Computed values

- RuZr9 (P4/m): r2SCAN, from the optical spectrum free-carrier plasma energy 3.80 eV
- CaLiO (P4/nmm): r2SCAN, from the optical spectrum free-carrier plasma energy 3.32 eV
- D022 Al3Ti (I4/mmm): r2SCAN, from the optical spectrum free-carrier plasma energy 4.41 eV
- Ba3La2Ge2Se4 (R3m): r2SCAN+rVV10, from the optical spectrum free-carrier plasma energy 2.56 eV
- In4N3O (P-43m): r2SCAN+rVV10, from the optical spectrum free-carrier plasma energy 3.38 eV
- LuSeSn (P4/nmm): r2SCAN, from the optical spectrum free-carrier plasma energy 5.27 eV
- C40 Al2W: r2SCAN, from the optical spectrum free-carrier plasma energy 2.76 eV
- Lu3GeS2 (C2/c): r2SCAN, from the optical spectrum free-carrier plasma energy 4.31 eV
- antifluorite PRh2, wavelength: 248, thickness: 10: r2SCAN, from the optical spectrum free-carrier plasma energy 6.85 eV
- Nd4SbTe3 (Pm-3m): r2SCAN, from the optical spectrum free-carrier plasma energy 4.85 eV
- Hf2MgN4Y (Imma): r2SCAN, from the optical spectrum free-carrier plasma energy 4.83 eV
- FeO9ReSr3V (P4mm), wavelength: 555, thickness: 200: r2SCAN, from the optical spectrum free-carrier plasma energy 2.07 eV
- Mo4Nb3W2 (P-3m1): r2SCAN, from the optical spectrum free-carrier plasma energy 6.83 eV
- AsCuOY (P4/nmm), wavelength: 1064, thickness: 10: r2SCAN, from the optical spectrum free-carrier plasma energy 3.59 eV
- Li3N6O10Y13 (R3m): r2SCAN, from the optical spectrum free-carrier plasma energy 3.08 eV
- Bi2InO6 (P42/mnm): r2SCAN+rVV10, from the optical spectrum free-carrier plasma energy 2.57 eV
- CoN3Ti4 (P63/mmc), wavelength: 555, thickness: 200: r2SCAN, from the optical spectrum free-carrier plasma energy 2.14 eV
- K6Na6O6W (R-3): r2SCAN, from the optical spectrum free-carrier plasma energy 1.72 eV
- Al2Zn (Cmcm): r2SCAN, from the optical spectrum free-carrier plasma energy 9.01 eV
- La5Sb3 (P63/mcm), wavelength: 555, thickness: 10: r2SCAN, from the optical spectrum free-carrier plasma energy 2.38 eV
- Co3Ti15N11 (P4/mmm): r2SCAN, from the optical spectrum free-carrier plasma energy 4.57 eV
- DyPbZr (P4/nmm): r2SCAN, from the optical spectrum free-carrier plasma energy 2.74 eV
- SbSe7Sr2Y6 (Fm-3m), wavelength: 555, thickness: 200: PBEsol, from the optical spectrum free-carrier plasma energy 3.30 eV
- C6Ca2Y (C2/m): r2SCAN, from the optical spectrum free-carrier plasma energy 3.61 eV
- Lu5N8TiZr2 (P-3m1): r2SCAN, from the optical spectrum free-carrier plasma energy 3.19 eV
- CaHf3S6 (C2/m): r2SCAN+rVV10, from the optical spectrum free-carrier plasma energy 3.81 eV
- BiTe3Y4 (Pm-3m), wavelength: 633, thickness: 10: PBEsol, from the optical spectrum free-carrier plasma energy 4.83 eV
- Ca8GeMn (P4/nmm), wavelength: 555, thickness: 10: r2SCAN, from the optical spectrum free-carrier plasma energy 1.40 eV
- PtSbSr (P-6m2): r2SCAN, from the optical spectrum free-carrier plasma energy 4.78 eV
- LaMg2N2 (P-3m1): r2SCAN, from the optical spectrum free-carrier plasma energy 4.05 eV
- MnN9Si4Ta2 (P3m1): r2SCAN, from the optical spectrum free-carrier plasma energy 1.12 eV
- Cs2GeH3 (P3m1): r2SCAN, from the optical spectrum free-carrier plasma energy 1.63 eV